Calculations on dissociation of adsorbed Ru(acac)2(CO)<sub>2</sub> into Ru(CH<sub>3</sub>C(O)CHC(CH<sub>2</sub>)O)(acac)(CO)<sub>2</sub>* and H* over Ru(0001) at a precoverage of 4.4 C<sub>2</sub>H<sub>5</sub> per nm² (1.59 nm² cell, acac: acetylacetonate) with harmonic transition-state theory on RPBE//rev-vdW-DF2 (remark: the layer rearranges into a higher form than its reference, and a lower one may exist; the search may have missed a lower arrangement of the layer; any barrier to entering the layer is left out; may be too fast, as any rise to the separated fragments isn't counted) yield a base-10 logarithm of the reaction probability per incident gas molecule at 300 °C, if not blocked by the layer of -38.2.
Calculations on the reaction Mo(CH2CHCH2)Cp(CO)2* → Mo(CH2CCH2)Cp(CO)2* + H* on Mo(321) precovered with 10.8 NH per nm² (1.67 nm² of surface per periodic cell) with harmonic transition-state theory on RPBE//rev-vdW-DF2 (remark: may be too fast, as any rise to the separated fragments isn't counted) yield a base-10 logarithm of the reaction probability per incident gas molecule at 300 °C, if not blocked by the layer of -20.1.